Calculated properties

We ran RPA@r2SCAN on TlAgNaPO$_{4}$ (No. 82) and found that its ΔE$_{f}$ is -1.75 eV atom⁻¹.
When FeRe$_{7}$ (No. 225) is calculated with GGA-PBEsol, the ΔE$_{f}$ is 0.08 eV atom⁻¹.
We ran GGA-PBEsol on WSn4C5 (P3m1) and found that its ΔE$_{f}$ is 0.84 eV atom⁻¹.
We ran r²SCAN on Nb6GaAl (P-6m2) and found that its ΔE$_{f}$ is -0.11 eV atom⁻¹.
When Al$_{4}$CuPt$_{3}$ (No. 47) is calculated with HSE (remark: doubtful: it includes the strain energy of another functional's geometry), the ΔE$_{f}$ is -0.92 eV atom⁻¹.
We ran GGA-PBEsol on Pb$_{2}$SiS$_{4}$ (No. 40) and found that its ΔE$_{f}$ is -0.62 eV atom⁻¹.
When As$_{4}$Se$_{3}$ (No. 166) is calculated with HSE06+D3(BJ) (remark: doubtful: it includes the strain energy of another functional's geometry), the ΔE$_{f}$ is -0.05 eV atom⁻¹.
We ran GGA-PBEsol on Cr2Ru5Rh5 (Pmmm) and found that its ΔE$_{f}$ is 0.04 eV atom⁻¹.
We ran GGA-PBEsol on Pb2MoO4 (I4/mmm) and found that its ΔE$_{f}$ is -1.42 eV atom⁻¹.
We ran SCAN on NiPtSi4 (P21212) (remark: doubtful: it includes the strain energy of another functional's geometry) and found that its ΔE$_{f}$ is -0.36 eV atom⁻¹.
When NbSr$_{3}$N$_{3}$ (No. 63) is calculated with vdW-DF2, the ΔE$_{f}$ is -1.12 eV atom⁻¹.
When AuPd3 (Cmmm) is calculated with HSE (remark: doubtful: it relaxed to a cell whose proportions differ from the given one's by over 8%), the ΔE$_{f}$ is -0.06 eV atom⁻¹.